DFT results

MnLa6Ge2S14 [No. 143] by DFT (r2SCAN) -> mean on-site force constant Φ_ii of La 114 N/m, mean on-site force constant Φ_ii of Mn 66 N/m, mean on-site force constant Φ_ii of Ge 267 N/m, mean on-site force constant Φ_ii of S 111 N/m
Ru2CoBa3O9 [No. 63] by r2SCAN+U -> vibrational Helmholtz free energy at 50 K 56 meV atom⁻¹, vibrational Helmholtz free energy at 100 K 53 meV atom⁻¹, vibrational Helmholtz free energy at 200 K 41 meV atom⁻¹, vibrational Helmholtz free energy at 298 K 21 meV atom⁻¹, vibrational Helmholtz free energy at 600 K -80 meV atom⁻¹, vibrational Helmholtz free energy at 1000 K -271 meV atom⁻¹